Computed values

Sn3Ti4FeO16 [C2/m, #12], element: O by r2SCAN+U -> energy of a vacancy of O in a face -0.30 eV
Pd3Ti(10-13) surface [P6_3/mmc, #194] by DFT (r2SCAN) -> work function 4.56 eV
La5Au2Bi3Sb2 [P-3m1], (01-14) surface by RPBE -> adsorption energy of O by RPBE -1.63 eV, adsorption energy of CO by RPBE -0.64 eV, adsorption energy of O less that of CO by RPBE -0.99 eV
magnesium chromate(VI) (MgCrO4) [P6_3mc, #186] by NEVPT2 -> energy of Ni²⁺'s ³T2 band 1.04 eV, energy of Ni²⁺'s ³T1(F) band 1.77 eV, energy of Ni²⁺'s ³T1(P) band 3.37 eV
Ni2BiO6 [P-31m, #162] by r2SCANh -> formation energy -0.91 eV per atom
Al5BeZn5Mg4Li4NaTe20(-131) surface [P1, #1] by DFT (r2SCAN) (remark: may be polar) -> surface energy 0.40 J/m²
FeTbSi [P4/nmm, #129], compare: mixture by RPBE against the same mixture -> energy in RPBE above the mixture of its competing phases -51 meV per atom
barium orthothiosilicate (Ba2SiS4) [P2_1/m, #11] by r2SCAN+rVV10, without spin-orbit coupling, averaged at 300 K, over all directions -> mean hole mass 0.93 mₑ